First-principles data

At the r2SCAN+rVV10 level, the reaction NH2* + MeOH → OMe* + NH3 (surface group's replacement) on NH₂/H-terminated GaN(101̄0) (one NH₂ per surface Ga, one H per surface N) (simulation cell of area 0.99 nm²) shows a new Ga-O bond length in the product of 1.85 Å.